First-principles data

1. In0.5Ga0.5As0.9375Sb0.0625/Al0.0625Ga0.9375As0.875Sb0.125 on InP(001): HSE06+SOC conduction band step from In0.5Ga0.5As0.9375Sb0.0625 to Al0.0625Ga0.9375As0.875Sb0.125 0.240 eV, valence band step from Al0.0625Ga0.9375As0.875Sb0.125 to In0.5Ga0.5As0.9375Sb0.0625 -0.137 eV, computed band gap Eg of In0.5Ga0.5As0.9375Sb0.0625 0.562 eV, computed band gap Eg of Al0.0625Ga0.9375As0.875Sb0.125 0.666 eV